First-principles data

Formula & Symmetry & Theory & Near-Fermi-level density of states (DOS, window half-width ≈ 0.4 eV) [states/eV per atom] \\
\hline
CuScSi & P6$_3$/mmc & rSCAN & 0.423 \\